Calculations on the point defect Bi_Ti in B2 Mg1 O6 Ti1 (R-3) (substitution level 1/4) with GGA-PBEsol yield a substitutional energy of 6.88 eV.
With r²SCAN, we obtain for the point defect I_S (4-fold site) in Cu4 K1 S3 (P4/mmm) (substitution level 1/12) a substitutional energy of 0.15 eV.